formula  case  theory  remark  log10 of the rate constant from the adsorbed state in s⁻¹ at 250 °C
NH2/NH-terminated amorphous Si3N4 (4.3 NH2/nm², 4.3 NH/nm²)  reaction NH2* + BuCCH → C6H9* + NH3 (BuCCH = 1-hexyne), 1.16 nm² cell, gas at 10 Pa  transition-state theory on ωB97M-V//r2SCAN+rVV10  r2SCAN+rVV10 missed its lab check on sticking probabilities; its edge-sharing tetrahedra may be unusually reactive; one patch of a glass that a learned potential made; the slab has a lower form; with estimated vibrations  -7.0
amorphous SiO2 with 4.1 OH per nm²  reaction O-H* + Ru(dmbd)(CO)3 → O-Ru(CO)3(dmbd·H)* (Ru(dmbd)(CO)3 = tricarbonyl(2,3-dimethylbutadiene)ruthenium) at a full inhibitor layer of butylphosphonic acid (bound by BuPO3H2 + OH* → PC4H10O3* + H2O; 3.4 per nm²), 1.45 nm² cell, gas at 10 Pa  transition-state theory on HSE06-D3(BJ)//r2SCAN+rVV10  not checked against measurements; from a constrained structure, not a true saddle; one patch of a glass that a learned potential made; the slab has a lower form; with estimated vibrations  -38.2
a-HfO2 (6.7 OH/nm²)  reaction C3H9Si* + H2O → C3H10OSi + H* at a full inhibitor layer of hexamethyldisilazane (bound by SiMe3(NHSiMe3) + H* → SiC3H9* + SiC3H11N; 2.5 per nm²), 1.19 nm² cell, gas at 10 Pa  transition-state theory on ωB97M-V//r2SCAN+rVV10  r2SCAN+rVV10 missed its lab check on layers' densities and losses; one patch of a glass that a learned potential made; with estimated vibrations  -8.1
clean (110) surface of copper  reaction BuSH → SH* + C4H9* (BuSH = butanethiol), 1.08 nm² cell, gas at 10 Pa  transition-state theory on rev-vdW-DF2//r2SCAN+rVV10  this method missed its lab check on sticking probabilities; with estimated vibrations  3.3